DFT results

Q: What does GGA-PBEsol give for TiCo₂Al₅ [I4/mmm]?
A: The lattice constant a is 3.878 Å and the lattice parameter c is 14.33 Å.

Task: estimate the GGA-PBEsol result for GdPtP [P6̄m2].
Answer: lattice constant a 4.107 Å, lattice parameter c 3.876 Å, density ρ 11.24 g/cc, mean distance to the closest neighbouring atom 2.601 Å and min. internuclear distance 2.371 Å

Task: estimate the r²SCAN result for In₃GaAs₃Sb [Amm2].
Answer: lattice constant a 4.329 Å, length of lattice vector b 8.635 Å and lattice parameter c 12.23 Å

Q: What does r²SCAN give for Li2FeBr4 [Cmmm]?
A: The lattice constant a is 7.819 Å, the length of lattice vector b is 10.77 Å and the lattice parameter c is 3.868 Å.

Task: estimate the r²SCAN result for the point defect Sn_Sb in InGa₃N₂Sb₂ [C2] (12.5% Sn).
Answer: lattice constant a 11.62 Å, length of lattice vector b 5.390 Å, lattice parameter c 5.557 Å, ⟨d⟩ from the doped site to its 4 NNs 2.672 Å and lattice volume change on a per-atom basis 0.214 %

Q: What does r²SCAN give for NbMoN [P3m1]?
A: The lattice constant a is 3.087 Å, the lattice parameter c is 4.714 Å, the density ρ is 8.657 g/cc, the mean distance to the closest neighbouring atom is 2.134 Å and the min. internuclear distance is 2.121 Å.

Task: estimate the r²SCAN result for the point defect Li_Ga (site 2 of 3) in Y₂PdAu₃Ga₄ [C222] (1 in 12).
Answer: lattice constant a 5.999 Å, length of lattice vector b 6.007 Å, lattice parameter c 10.66 Å, ⟨d⟩ from the doped site to its 4 NNs 2.592 Å and lattice volume change on a per-atom basis -0.100 %

Task: estimate the GGA-PBEsol result for a (110) slab of Sc₂CoGa (about 9 Å thick) (remark: not the ground state).
Answer: lattice constant a 4.524 Å, length of lattice vector b 6.398 Å, mean distance to the closest neighbouring atom 2.539 Å and vertical distance between the top and bottom atoms 7.161 Å

Task: estimate the HSE result for FrLi₂As [Pmmn].
Answer: lattice constant a 4.502 Å, length of lattice vector b 7.138 Å, lattice parameter c 6.875 Å, density ρ 4.687 g/cc, mean distance to the closest neighbouring atom 2.847 Å and min. internuclear distance 2.613 Å

Task: estimate the r²SCAN result for the point defect Y_Sc in cubic Laves phase ScIr₂ (1 in 8).
Answer: lattice constant a 7.396 Å, ⟨d⟩ from the doped site to its 16 NNs 3.134 Å and lattice volume change on a per-atom basis 0.960 %

Task: estimate the GGA-PBEsol result for Mn substituting for Fe in FeCoAs [P-62m] (1 in 9).
Answer: lattice constant a 5.912 Å, lattice parameter c 3.533 Å, ⟨d⟩ from the doped site to its 11 NNs 2.623 Å and lattice volume change on a per-atom basis 0.350 %

Q: What does HSE give for the point defect Te_S in CuAlS₂ [P4̄m2] (1 in 32)?
A: The lattice constant a is 3.729 Å, the lattice parameter c is 5.425 Å, the ⟨d⟩ from the doped site to its 4 NNs is 2.551 Å and the lattice volume change on a per-atom basis is 1.278 %.

Q: What does r²SCAN give for Nb₆VPd [I4/mmm]?
A: The lattice constant a is 4.605 Å and the lattice parameter c is 12.89 Å.

Q: What does r²SCAN give for Pd₂Au₅Ag [Pbam]?
A: The lattice constant a is 5.710 Å, the length of lattice vector b is 11.50 Å and the lattice parameter c is 4.087 Å.

Task: estimate the r2SCAN+D3(BJ) result for the point defect Se_Te (site 2 of 4) in W₃VS₄Te₄ [P3m1] (1 in 16).
Answer: lattice constant a 3.334 Å, lattice parameter c 26.43 Å, ⟨d⟩ from the doped site to its 3 NNs 2.446 Å and lattice volume change on a per-atom basis -0.554 %

Task: estimate the r²SCAN result for Ti₂Co₂Al [P4/mbm].
Answer: lattice constant a 6.798 Å, lattice parameter c 2.918 Å, density ρ 5.925 g/cc, mean distance to the closest neighbouring atom 2.467 Å and min. internuclear distance 2.421 Å

In the lab, Ba2FeGe2O7 (P-421m) shows a = 8.475, c = 5.496 Å (melilite type, X-ray diffraction).
Q: What does r²SCAN give for Ba₂FeGe₂O₇ [P4̄2₁m]?
A: The lattice constant a is 8.513 Å and the lattice parameter c is 5.482 Å.

Q: What does r²SCAN give for MgScNb₂N₄ [P2/m]?
A: The lattice constant a is 5.326 Å, the length of lattice vector b is 3.085 Å and the lattice parameter c is 5.486 Å.

Q: What does GGA-PBEsol give for Fe₃Sn [Fm3̄m]?
A: The lattice constant a is 5.928 Å.

Task: estimate the GGA-PBEsol result for Fe₂Co₃Pd₃ [P4̄m2].
Answer: lattice constant a 3.689 Å and lattice parameter c 7.277 Å

Q: What does r²SCAN give for Ga₃AlBAs₅ [Imm2]?
A: The lattice constant a is 3.863 Å, the length of lattice vector b is 3.873 Å, the lattice parameter c is 27.89 Å, the density ρ is 4.948 g/cc, the mean distance to the closest neighbouring atom is 2.365 Å and the min. internuclear distance is 2.233 Å.

Q: What does r²SCAN give for the point defect Ga_Au in CaAu₂In [Fm3̄m] (1 in 16)?
A: The lattice constant a is 6.989 Å, the ⟨d⟩ from the doped site to its 8 NNs is 3.054 Å and the lattice volume change on a per-atom basis is 0.119 %.

Task: estimate the GGA-PBEsol result for Y3IrPtAgIn3 [P3].
Answer: lattice constant a 7.667 Å and lattice parameter c 3.764 Å

Q: What does r²SCAN give for the point defect As_N (site 3 of 4) in Ga₂Al₃N₄P [R3m] (1 in 12)?
A: The lattice constant a is 3.316 Å, the lattice parameter c is 41.17 Å, the ⟨d⟩ from the doped site to its 4 NNs is 2.318 Å and the lattice volume change on a per-atom basis is 5.261 %.